crystal	symmetry	case	method	remark	result	measured
PdIn	C2/m	(100) surface, 12.2 Å film	r2SCAN	-	surface energy σ 1.41 J/m2	-
cubic Pd3In intermetallic	Pm-3m	Nb substitutional on In (Nb_In), 1 out of 8	LDA	doubtful: it includes the strain energy of another functional's geometry	energy of substitution -1.06 eV	-
monoclinic zinc tantalum oxide Zn3Ta2O8	C2/c	Br substitutional on O (Br_O) (site 3 of 4), 1 out of 16	r²SCAN+rVV10	-	energy of substitution 5.21 eV	-
HfTiAuCu	P4mm	-	MACE-MPA-0 (machine-learned potential)	-	c44 87.81 GPa; isotropic Poisson ratio (VRH) 0.308	-
orthorhombic V11Co intermetallic	Immm	(001) surface, film 18.4 angstroms in thickness	r2SCAN	-	mean NN distance 2.482 Å; distance between the top and bottom atomic planes of the slab 16.34 Å; shortest interatomic contact 2.412 Å	-
monoclinic NiCu4Al2 intermetallic	Cm	-	PBEsol	-	minimum optical phonon frequency ω_min at the Γ point (imaginary modes negative) 127.5 cm^-1	-
HfTiN2	R-3m	-	MGGAC	-	electronic DOS in a window of about ±0.4 eV centered on the Fermi energy 0.396 states/eV per atom	-
trigonal hafnium tantalum carbide HfTa5C6	P-3m1	Zr substitutional on Hf (Zr_Hf), 1 out of 4	r2SCAN	-	electronic DOS in a window of about ±0.4 eV centered on the Fermi energy 0.287 states/eV per atom	-
monoclinic potassium cadmium tin sulfide K2CdSnS4	C2	I substitutional on S (I_S) (site 2 of 2), I doping level: 25%	HSE06	-	calculated largest energy gap near the Fermi level 1.014 eV; calculated E_gap (HOMO-LUMO) 0.574 eV; net spin magnetic moment per cell 1 Bohr magnetons; largest atomic spin magnetic moment 0.204 Bohr magnetons	undoped K2CdSnS4 (monoclinic): band gap 2.2 eV
monoclinic strontium aluminum oxide SrAl2O4	C2	-	GAM	-	ΔEf -2.57 eV/atom	SrAl2O4 (SOL-A): formation enthalpy -559.4 kcal/mol (298 K)
tetragonal Ti5In2Bi intermetallic	I4/mmm	(100) surface, film 10.4 angstroms in thickness	r2SCAN	-	E_vac − EF 4.06 eV	-
triclinic TaNb6Ru7 intermetallic	P-1	-	BEEF-vdW	-	electronic DOS in a window of about ±0.4 eV centered on the Fermi energy 0.580 states/eV per atom	-
TiV2Se6	-	neutral Ti-on-V antisite in a sheet, 27-atom cell	MS-B86bl	-	electronic DOS in a window of about ±0.4 eV centered on the Fermi energy 0.333 states/eV per atom; spin polarization near the Fermi level 60.86 %; largest atomic spin magnetic moment 1.485 Bohr magnetons	-
trigonal Ru9Ir7 intermetallic	P3m1	-	r²SCAN+SOC	doubtful: it includes the strain energy of another functional's geometry	ΔEf -0.01 eV/atom	-
tetragonal Zr2Au2AlGa intermetallic	P-4m2	-	r2SCAN	-	electron band mass 0.43 m_0	-
orthorhombic Ba2AuCu intermetallic	Amm2	(010) surface, film 6.8 angstroms in thickness	PBEsol	-	E_vac − EF 2.94 eV	-
orthorhombic dysprosium tungsten boride DyWB4	Pbam	-	MACE-MPA-0 (machine-learned potential)	-	ΔEf -0.61 eV/atom	-
Al1 Ge1 Te3	-	Bi substitutional on Ge (Bi_Ge) in a sheet, 1 out of 4	PBEsol	-	electronic DOS in a window of about ±0.4 eV centered on the Fermi energy 0.376 states/eV per atom	-
Zn3CdHg6S4Te6	Pm	-	PET-OMat-S+D3(BJ) (machine-learned potential)	-	cell volume per atom 29.1 Å³/atom	-
Hf4Pd	I4/mmm	-	MACE-MPA-0 (machine-learned potential)	-	c44 61.09 GPa; isotropic Poisson ratio (VRH) 0.343; longitudinal acoustic velocity (polycrystalline average) 3.688 km/s; speed of sound (shear waves, polycrystal) 1.805 km/s; Debye temperature from elastic wave velocities 220.1 K	-
NiAuSn4	P21/c	(001) surface, 13.2 Å film	r2SCAN	-	E_vac − EF 4.44 eV	-
La2Au2Ga	P4/mbm	(100) surface, 11.8 Å film	r2SCAN	-	E_vac − EF 2.95 eV	-
LuAlH5F	I4mm	-	HSE06	-	cell volume per atom 13.6 Å³/atom	-
monoclinic As1 Ir1 Te1 (001) surface	P2_1/c	film 12.4 angstroms in thickness	PET-MAD-S 1.6 (machine-learned potential)	-	surface energy σ 0.99 J/m2	-